{"compound": "substitutional Li on the Cu site in amorphous Cu50Zr50", "system": "site-averaged", "method": "DFT-r2SCAN", "remark": "a learned potential made the glass", "magnetic moment of Li [μB]": 0, "distance from Li to its nearest atom [Å]": 2.46}